Q: What does HSEsol give for Mn2Au3Cu (P4/mmm) (remark: doubtful: it relaxed to a cell whose proportions differ from the given one's by over 8%)?
A: The net spin moment is 0.00 μB per atom.

Q: What does OFR2 give for CuPtRhTa (F-43m)?
A: The formation energy is -0.41 eV atom⁻¹.

Q: What does DFT-PBEsol give for Cd3PbS4 (Cm) (under biaxial strain of +1% in the (100) plane)?
A: The min. optical phonon freq. at Γ (imag. as negative) is 32.88 cm-1.

Q: What does DFT (r2SCAN) give for Mg2SiO4 (I-42d)?
A: The calculated density is 3.007 g cm⁻³, the mean NN distance is 1.732 angstrom, the lattice parameter along the a axis is 6.928 angstrom, the cell length c is 6.475 angstrom and the average Mg-site bond length (4 nearest neighbors) is 1.982 angstrom.
In experiments on Mg2SiO4 (forsterite, Pnma), the density is 3.214 g/cm³ (at STP).

Q: What does BEEF-vdW give for LuY2La3Se3S3 (Cm)?
A: The mean density of states in a window of roughly ±0.4 eV centred on EF is 0.533 states/eV per atom and the energy of mixing ΔE_mix (reference states: LaYSeS and LaLuSeS, both in space group R3m) is 0.657 meV per atom.

Task: estimate the DFT (r2SCAN) result for AlSr3O (Pm-3m).
Answer: mean density of states in a window of roughly ±0.2 eV centred on EF 0.890 states/eV per atom

Q: What does GFN1-xTB (tight binding) give for GeSiC (P3m1) (-3% uniaxial strain along [0001]) (remark: without LO-TO splitting)?
A: The highest Γ-point phonon frequency is 708 cm-1.

Q: What does DFT (r2SCAN) give for Al3Cu3IrNi2Hf3 (Imm2)?
A: The calculated Eg is 0.00 eV.

Task: estimate the vdW-DF2 result for Li2O (Pnma) (+1.2% biaxial strain in the (001) plane).
Answer: strain energy 1.187 meV per atom and mean in-plane stress (negative in compression) 1.831 GPa

Q: What does TPSS give for Ca2YS3 (P-3m1) (remark: doubtful: it includes the strain energy of another functional's geometry)?
A: The formation energy is -2.22 eV atom⁻¹.

Q: What does DFT (r2SCAN) give for hexagonal diamond Sn (P63/mmc) (-1.5% biaxial strain in the (0001) plane, other dimensions held)?
A: The calculated Eg is 0.00 eV.
When unstrained Sn (α (gray tin)) is measured, the band gap is 0.0 eV.

Q: What does r2SCAN+rVV10 give for ordered WOI3.5Br0.5 (P1)?
A: The volume is 30.4 Å³ per atom.